SbTeI (Pnma) | r²SCAN+rVV10 with independent particles and HSE06's gap, at long wavelengths | zero-frequency birefringence at the independent-particle level: 0.442 | n(0) (IPA): 3.47
C<sub>3</sub>N<sub>4</sub> (P-6m2) | r²SCAN+rVV10 with independent particles and HSE06's gap, at long wavelengths | zero-frequency birefringence at the independent-particle level: 0.706 | n(0) (IPA): 2.12
Cs2BeGeSe4 (Fddd) | r²SCAN+rVV10 with independent particles and HSE06's gap, at long wavelengths | zero-frequency birefringence at the independent-particle level: 0.149 | n(0) (IPA): 2.09
SnI3Cl3 (P-1) | r²SCAN+rVV10 with independent particles and HSE06's gap, at long wavelengths | zero-frequency birefringence at the independent-particle level: 0.408 | n(0) (IPA): 2.21
hexagonal InGaO3 (P63/mmc) | r²SCAN+rVV10 with independent particles and HSE06's gap, at long wavelengths | zero-frequency birefringence at the independent-particle level: 0.024 | n(0) (IPA): 1.94
SnF<sub>3</sub> (Fm-3m) | r²SCAN+rVV10 with independent particles and HSE06's gap, at long wavelengths | zero-frequency birefringence at the independent-particle level: 0.000 | n(0) (IPA): 1.55
YAgS<sub>2</sub> (I4<sub>1</sub>md) | r²SCAN with independent particles and HSE06's gap, at long wavelengths | zero-frequency birefringence at the independent-particle level: 0.091 | n(0) (IPA): 2.55
Cs<sub>3</sub>P<sub>11</sub> (R32) | r²SCAN with independent particles and HSE06's gap, at long wavelengths | zero-frequency birefringence at the independent-particle level: 0.146 | n(0) (IPA): 2.28
SnOF<sub>2</sub> (C2/c) | r²SCAN+rVV10 with independent particles and HSE06's gap, at long wavelengths | zero-frequency birefringence at the independent-particle level: 0.128 | n(0) (IPA): 1.66
K<sub>2</sub>SrZn<sub>2</sub>O<sub>4</sub> (C2/m) | r²SCAN with independent particles and HSE06's gap, at long wavelengths | zero-frequency birefringence at the independent-particle level: 0.100 | n(0) (IPA): 1.76
Ba2CuO2F (R-3m) | r²SCAN with independent particles and HSE06's gap, at long wavelengths | zero-frequency birefringence at the independent-particle level: 0.077 | n(0) (IPA): 1.82
Rb<sub>4</sub>ZnO<sub>3</sub> (P-1) | r²SCAN+rVV10 with independent particles and HSE06's gap, at long wavelengths | zero-frequency birefringence at the independent-particle level: 0.061 | n(0) (IPA): 1.75
KGeSiH (P3m1) | r²SCAN with independent particles and r²SCAN's gap, at long wavelengths | zero-frequency birefringence at the independent-particle level: 0.592 | n(0) (IPA): 2.88
ScAlCO (R-3m) | r²SCAN+rVV10 with independent particles and HSE06's gap, at long wavelengths | zero-frequency birefringence at the independent-particle level: 0.105 | n(0) (IPA): 2.63
GeSe2 (Pna21) | r²SCAN+D4 with independent particles and r²SCAN+D4's gap, at long wavelengths | zero-frequency birefringence at the independent-particle level: 0.032 | n(0) (IPA): 2.81; vs experiment: GeSe2 (phase not stated): refractive index = 2.65 (at 589 nm, least principal value)
Cs2Si2Se5 (C2/c) | r²SCAN+rVV10 with independent particles and HSE06's gap, at long wavelengths | zero-frequency birefringence at the independent-particle level: 0.128 | n(0) (IPA): 2.14
Ca2BCF3 (Cmce) | r²SCAN+rVV10 with independent particles and HSE06's gap, at long wavelengths | zero-frequency birefringence at the independent-particle level: 0.662 | n(0) (IPA): 2.19
InI (Cmcm) | r²SCAN+rVV10 with independent particles and HSE06's gap, at long wavelengths | zero-frequency birefringence at the independent-particle level: 0.239 | n(0) (IPA): 2.99
ScSBr (Pmmn) | r²SCAN with independent particles and HSE06's gap, at long wavelengths | zero-frequency birefringence at the independent-particle level: 0.149 | n(0) (IPA): 2.21
Cd<sub>3</sub>(SeO<sub>3</sub>)<sub>2</sub>(SeO<sub>4</sub>) (P2<sub>1</sub>) | r²SCAN with independent particles and HSE06's gap, at long wavelengths | zero-frequency birefringence at the independent-particle level: 0.083 | n(0) (IPA): 1.86
PtSc<sub>6</sub>Cl<sub>10</sub> (P-1) | r²SCAN+rVV10 with independent particles and HSE06's gap, at long wavelengths | zero-frequency birefringence at the independent-particle level: 0.407 | n(0) (IPA): 2.66
AgMgF5 (P21/m) | r²SCAN with independent particles and HSE06's gap, at long wavelengths | zero-frequency birefringence at the independent-particle level: 0.394 | n(0) (IPA): 1.65
SiP<sub>2</sub>OF<sub>2</sub> (P-1) | r²SCAN+rVV10 with independent particles and HSE06's gap, at long wavelengths | zero-frequency birefringence at the independent-particle level: 0.490 | n(0) (IPA): 2.33
NaInGeTe4 (I-4) | r²SCAN+rVV10 with independent particles and HSE06's gap, at long wavelengths | zero-frequency birefringence at the independent-particle level: 0.146 | n(0) (IPA): 2.79
MgNiP<sub>2</sub> (P2<sub>1</sub>/c) | r²SCAN with independent particles and r²SCAN's gap, at long wavelengths | zero-frequency birefringence at the independent-particle level: 1.933 | n(0) (IPA): 4.46
Cs<sub>2</sub>Ag<sub>3</sub>Br<sub>7</sub> (Pm) | r²SCAN+rVV10 with independent particles and HSE06's gap, at long wavelengths | zero-frequency birefringence at the independent-particle level: 0.507 | n(0) (IPA): 2.05
cubic Mg<sub>3</sub>P<sub>2</sub> | an independent-particle absorption spectrum (r²SCAN, shifted to HSE06's gap) | zero-frequency birefringence at the independent-particle level: 0.000 | spread in the absorption edge across light polarizations: 0.00 eV | computed absorption onset relative to the band gap: 0.64 eV
K<sub>4</sub>ZnPF<sub>3</sub> (P6<sub>3</sub>/mmc) | r²SCAN+rVV10 with independent particles and HSE06's gap, at long wavelengths | zero-frequency birefringence at the independent-particle level: 0.279 | n(0) (IPA): 1.89
CsIn<sub>3</sub> (I-4m2) | r²SCAN with independent particles and r²SCAN's gap, at long wavelengths | zero-frequency birefringence at the independent-particle level: 1.373 | n(0) (IPA): 6.08
Hg3TiMoO2F8 (#2) | r²SCAN with independent particles and HSE06's gap, at long wavelengths | zero-frequency birefringence at the independent-particle level: 0.450 | n(0) (IPA): 2.01
SnO (P2<sub>1</sub>/c) | r²SCAN with independent particles and HSE06's gap, at long wavelengths | zero-frequency birefringence at the independent-particle level: 0.102 | n(0) (IPA): 2.38; vs experiment: SnO (P4/nmm): refractive index = 2.78 (at 589 nm)
MgIn<sub>2</sub>SnP<sub>4</sub> (I-4) | r²SCAN+rVV10 with independent particles and r²SCAN+rVV10's gap, at long wavelengths | zero-frequency birefringence at the independent-particle level: 0.005 | n(0) (IPA): 3.06